Compound	System	Method	d(Zn–F) of the new bond in the product [Å]
hydroxylated wurtzite ZnO(10-10), with 3.0 terminal OH, 3.0 bridging OH and 3.0 H2O per nm²	etch step *Zn + *OH + HF(g) + H2O(g) → *Zn-F + H2O(g) + H2O(g) (HF turning OH into H2O, with H2O as the proton's relay), 1.34 nm² cell	r2SCAN+rVV10	1.92